First-principles data

Calculations on the (11-21) surface of YPdIn (P-62m) with r²SCAN yield a surface energy of 1.14 J/m2.

With r²SCAN+rVV10, we obtain for HfTl2O3 (P2_1/m) a binding energy of chains of 428 meV/Å.

Calculations on a neutral zinc vacancy in Zn3Pt2Gd (P6/mmm) (μ_Zn at the Zn-rich limit) with r²SCAN yield a formation energy of 1.40 eV.

With HSE, we obtain for MgGa(HAsO4)(AsO4)·2H2O (P2_1) a theoretical least direct gap of 5.27 eV.